Simulation summary

HISS + transition-state theory with r²SCAN prefactors predicts that low-density amorphous InGaZnO4 (5.24 g/cm³) with an O vacancy (mean over samples) (remark: a learned potential made the glass; not checked against measurements) has a log10 of the defect's diffusivity in cm²/s (at 100 °C, Fermi level at the conduction band minimum, with trapping at charge 0) of -32.7, a log10 of the defect's diffusivity in cm²/s (at 200 °C, Fermi level at the conduction band minimum, with trapping at charge 0) of -25.8, a log10 of the defect's diffusivity in cm²/s (at 300 °C, Fermi level at the conduction band minimum, with trapping at charge 0) of -21.4 and a log10 of the defect's diffusivity in cm²/s (at 400 °C, Fermi level at the conduction band minimum, with trapping at charge 0) of -18.3.
r²SCAN on r²SCAN+rVV10 geometries predicts that a surface Si atom (bonded to 3 Si, and to Si of the adsorbate; level with the adsorbate-free surface's top heavy atom) beside the adsorbed product of the step Si-H* + Si2Cl6 → Si-Si(SiCl3)Cl2* + HCl (SiCl3 = trichlorosilyl) on hydrogen-passivated Si(100)-2×1 surface with a single H on every dimer atom (coverage 0.85 per nm²) (remark: the product may have lower forms) has a Bader charge of Si (ground state) of 0.10 e and a Bader charge of Si (with the core hole, counting its charge) of -1.45 e.